First-principles data

r2SCAN+rVV10 run on WZ Al0.75Sc0.25N(0001) between (0001)-oriented cobalt plates with no voltage across them, 8 cation planes thick, ordered alloy with zigzag chains of the rarer cation, hcp Co strained to fit the film, abrupt single-domain model, planes counted from the interface that the polarization points away from (remark: not checked against measurements; an electrode reconstructed) finished: out-of-plane polar cation-anion offset in cation plane 7 = 0.56 Å, out-of-plane polar cation-anion offset in cation plane 8 = 0.60 Å
r2SCAN+rVV10 run on amorphous SiO2 with 4.1 OH per nm², band of the Si-O stretch of OH bonded to Si (mixed with the motion of the slab's own bonds; the higher in wavenumber of 2 such; 2 modes per cell) at the reacting site before the step O-H* + O-Hf(C5H5)(NMe2)2* → (O)2Hf(C5H5)(NMe2)* + HNMe2 (earlier: HfCp(NMe2)3 binds at O-H and loses NMe2 as HNMe2), 1.5 nm² cell (remark: not checked against measurements; one small patch, and a learned potential made the glass) finished: infrared intensity (per cell, field normal to the surface) = 360 km/mol
r2SCAN+rVV10//rev-vdW-DF2 run on SiN(CH3)2(ads) on CoSi(100) with Co/Si termination (remark: the same calculation in rev-vdW-DF2 missed its lab check; the slab's lower magnetic state isn't used) finished: formation energy (against CH4(g), NH3(g), SiH4(g) and H2(g)) = 0.87 eV
DFT (PBEsol) run on trivanadium silicide [Pm-3n], randomly distributed V vacancies, 8% of V sites, equivalent to 6.2 per 100 total lattice sites finished: density = 5.68 g/cm³, volume change from the perfect crystal with as many sites (uncertain by 0.5 points or more) = -2.0 %
a collision-limit estimate on r2SCAN-D4//PBE0-D3(BJ) run on gas-phase reaction ReI3 → ReI2 + I (remark: not checked against measurements) finished: log10 of an upper bound on the high-pressure rate constant in s⁻¹ (200 °C) = -8.8, log10 of an upper bound on the high-pressure rate constant in s⁻¹ (300 °C) = -4.6, log10 of an upper bound on the high-pressure rate constant in s⁻¹ (400 °C) = -1.7
PBE0-D3(BJ)/SMD//B3LYP-D4 run on the aqueous cleavage of the Si-O bond of Si(OH)3-OH by H3PO4 with H3O⁺, 3 further explicit waters, etchant at 1 mol/L, its parts already together, associative path (remark: this method missed its lab check) finished: Gibbs energy barrier at 25 °C (largest rise from the reactants or any minimum reached first) = 47.3 kJ/mol, log10 of the Eyring rate per bond in s⁻¹ (25 °C, 1 mol/L of preassociated etchant) = 4.5
HSE06 on r2SCAN geometries run on a-InGaZnO (In:Ga:Zn = 1:3:2), Ga atom (bonded to 4 O; 3.58 Å from the defect) at interstitial H (charge -1; as H on metal; nearest metals In at 1.8 Å, Zn at 2.2 Å, Zn at 2.9 Å, Zn at 2.9 Å and Ga at 3.1 Å) (remark: such values missed their lab check; a learned potential made the glass; usually not the lowest form at this charge; includes a lasting rearrangement of the glass) finished: quadrupole coupling C_Q of ⁷¹Ga = 22.7 MHz
r2SCAN + Boltzmann transport with a constant mean free path run on Sn2CuBa [Cmcm], r2SCAN-relaxed structure, c < a < b (remark: not checked against measurements) finished: transverse orbital magnetoresistance Δρ/ρ (averaged over three axes, with field times mean free path at 100 T nm) = 3.8 %, transverse orbital magnetoresistance Δρ/ρ (averaged over three axes, with field times mean free path at 1000 T nm) = 85 %, longitudinal orbital magnetoresistance Δρ/ρ (averaged over three axes, with field times mean free path at 100 T nm) = 1.7 %, longitudinal orbital magnetoresistance Δρ/ρ (averaged over three axes, with field times mean free path at 1000 T nm) = 22 %
rev-vdW-DF2 run on adsorbed N(CH3)3 on the (110) surface of tungsten, surface cell area 1.14 nm² finished: mean adsorption energy per adsorbate (negative if bound) (0.9 per nm²) = -1.23 eV, mean adsorption energy per adsorbate (negative if bound) (1.8 per nm²) = -1.14 eV, mean adsorption energy per adsorbate (negative if bound) (2.6 per nm²) = -0.97 eV, mean adsorption energy per adsorbate (negative if bound) (3.5 per nm²) = -0.84 eV
DFT (PBEsol) run on La-doped layered hexagonal Al0.83Sc0.17N (2.08% of cation sites, layers held flat), σ = 0, single SQS configuration, Al39Sc8LaN48 (remark: not checked against measurements) finished: lattice constant a = 3.390 Å, lattice constant c = 4.248 Å
HSE06 hybrid DFT run on B2 RuGa [Pm-3m], r2SCAN structure finished: product ρλ of resistivity and mean free path (constant mean free path) = 6.19 ×10⁻¹⁶ Ω m²
r2SCAN meta-GGA run on O solute at the (11-24)[1-100] symmetrical tilt grain boundary in hcp Ru, solute on the Ru site 0.8 Å away from the interface plane, boundary area of 0.65 nm² per solute atom (remark: this method missed its lab check; the solute relaxes over 1 Å off that site) finished: segregation energy from an interstitial site in bulk Ru (negative if bound) = -1.42 eV